Task: estimate the GFN1-xTB (tight binding) result for β-silicon nitride (P63/m, hexagonal) (+1.12% shear strain between [0001] and [11-20]).
Answer: calculated direct band gap 5.212 eV
When unstrained Si3N4 (c (cubic), Fd-3m) is measured, the band gap is 4.8 eV.

Task: estimate the LDA (VWN) result for Pb6SnSe7 (R-3m, rhombohedral) (remark: doubtful: the gap is so narrow that the bands may be crossed or inverted).
Answer: calculated direct band gap 0.121 eV

Q: What does PBEsol+SOC give for ScGe2 (scandium digermanide) (Cmcm, orthorhombic) (+3.6% uniaxial strain along [001], other dimensions held)?
A: The D(E) averaged from about 0.2 eV below to about 0.2 eV above EF is 0.408 states/eV per atom.

Q: What does PET-OMat-S (machine-learned potential) give for ZrTiGe (I4/mmm) (remark: without LO-TO splitting)?
A: The highest phonon wavenumber at q = 0 (without LO–TO splitting) is 300 cm-1.

Task: estimate the HSE06 result for Ti7NbC4 (R3m, rhombohedral).
Answer: E_form -0.8 eV/atom

Task: estimate the r2SCAN+SOC result for SiGe4C (P3m1, trigonal) (+0.75% uniaxial strain along [1-100]).
Answer: atomic volume 19 Å³ per atom

Q: What does HISS+SOC give for LiSrSb (P4/nmm, tetragonal) (remark: without LO-TO splitting)?
A: The highest phonon wavenumber at q = 0 (without LO–TO splitting) is 361 cm-1.

Q: What does PET-MAD-S 1.6 (machine-learned potential) give for Y2Ga2Al3As7 (R3m, rhombohedral) (remark: without LO-TO splitting)?
A: The highest phonon wavenumber at q = 0 (without LO–TO splitting) is 370 cm-1.

Q: What does HSE06 give for MnCoRuSn (Pmmm) (remark: doubtful)?
A: The atomic volume is 15 Å³ per atom.

Task: estimate the MACE-MPA-0 (machine-learned potential) result for Ag5Sn2 (P4/mmm, tetragonal).
Answer: atomic volume 21 Å³ per atom

Task: estimate the HISS result for GdTmIn (P63/mmc, hexagonal).
Answer: D(E) averaged from about 0.4 eV below to about 0.4 eV above EF 0.276 states/eV per atom, spin polarization near EF -5.22 % and maximum local spin moment 7.087 μB

Task: estimate the PBEsol result for In2Ga3As4Sb (R3m).
Answer: atomic volume 26 Å³ per atom

Q: What does optB88-vdW give for TaSe2 (tantalum diselenide) (R-3m, rhombohedral) (+1% biaxial strain in the (0001) plane)?
A: The D(E) averaged from about 0.2 eV below to about 0.2 eV above EF is 0.620 states/eV per atom, the mean Fermi speed is 4.373 10⁵ m/s, the elastic strain energy is 2.266 meV/atom and the mean in-plane stress σ∥ (positive = tensile) is 1.431 GPa.

Q: What does HSE06 give for Rb2InBiI6 (R-3) (-1.2% biaxial strain in the (11-20) plane)?
A: The calculated Eg is 1.1 eV.

Q: What does r2SCAN give for Ba2CrTeO6 (Fm-3m, cubic) (remark: doubtful: two programs disagree under PBEsol)?
A: The mean NN distance is 2.199 Å and the average distance from the Cr site to its 4 nearest neighbors is 2.056 Å.

Q: What does rVV10 give for C5N4 (R3c)?
A: The calculated Eg is 5.6 eV.